DFT results

Crystal & Space group & Method & Remark & Energy of mixing from ZnCdGe2As4 and ZnCdSn2As4 in the P1 structure [meV/atom] \\
\hline
SnCd$_{3}$Zn$_{3}$Ge$_{5}$As$_{12}$ & #1 & CAM-B3LYP & doubtful: it includes the strain energy of another functional's geometry & 3.280 \\